First-principles data

DFT-r2SCAN run on AuPdIn2 (Pm, #6) finished: density of states within about 0.2 eV of the Fermi energy = 0.401 states/eV per atom, directionally averaged bare plasma frequency = 7.222 eV, directionally averaged resistivity–mean free path product = 10.13 10⁻¹⁶ Ω m²
vdW-DF-cx run on Hf2ZrCN2 (I4mm, #107) finished: density of states within about 0.2 eV of the Fermi energy = 0.245 states/eV per atom
WC run on MgTi2Rh3 (P4/mmm, #123) finished: density of states within about 0.2 eV of the Fermi energy = 0.726 states/eV per atom
DFT-PBEsol run on D022 TaPd3 (I4/mmm), +1.2% uniaxial strain along [100] finished: density of states within about 0.2 eV of the Fermi energy = 0.357 states/eV per atom, mean carrier speed at the Fermi energy = 5.302 10⁵ m/s, energy relative to the unstrained structure = 1.193 meV atom⁻¹, tension-positive uniaxial stress = 2.088 GPa
DFT-PBEsol run on YTiCu2 (P4/mmm, #123) finished: density of states within about 0.2 eV of the Fermi energy = 1.129 states/eV per atom, mean carrier speed at the Fermi energy = 2.470 10⁵ m/s, spin polarization around the Fermi energy = 27.66 %, Hill shear modulus = 35.84 GPa, Hill-averaged Young's modulus = 96.32 GPa, stiffness matrix element C11 = 129.1 GPa
DFT-PBEsol run on HfPd2Cu (I4/mmm, #139) finished: density of states within about 0.2 eV of the Fermi energy = 0.367 states/eV per atom, mean carrier speed at the Fermi energy = 5.455 10⁵ m/s, Hill shear modulus = 72.74 GPa, Hill-averaged Young's modulus = 193.2 GPa, stiffness matrix element C11 = 238.7 GPa, stiffness matrix element C12 = 167.0 GPa
DFT-HSE06 run on NbRuSi (P-6m2, #187), +3% (10-10) biaxial strain finished: density of states within about 0.2 eV of the Fermi energy = 0.421 states/eV per atom, mean carrier speed at the Fermi energy = 6.506 10⁵ m/s, energy relative to the unstrained structure = 29.70 meV atom⁻¹, ⟨σ∥⟩ (tension positive) = 10.48 GPa
r²SCAN+SOC run on HfAuCuAl (F-43m), on the lattice of HfIrCuAl finished: density of states within about 0.2 eV of the Fermi energy = 0.291 states/eV per atom, mean carrier speed at the Fermi energy = 7.509 10⁵ m/s
DFT-PBEsol run on Zr2VFe3 (R-3m, #166), at p = 4 GPa finished: density of states within about 0.2 eV of the Fermi energy = 0.970 states/eV per atom, spin polarization around the Fermi energy = -24.67 %, maximum local spin moment = 0.831 μ_B
PBEsol+SOC run on BaSr4Ca (P4/mmm, #123) finished: density of states within about 0.2 eV of the Fermi energy = 1.214 states/eV per atom
mBEEF run on Zr2CAs (R3m), on the lattice of Ti2CAs finished: density of states within about 0.2 eV of the Fermi energy = 0.509 states/eV per atom, mean carrier speed at the Fermi energy = 4.721 10⁵ m/s
DFT-HSE06 run on NbCrCo (Imma, #74), at p = 12 GPa finished: density of states within about 0.2 eV of the Fermi energy = 0.616 states/eV per atom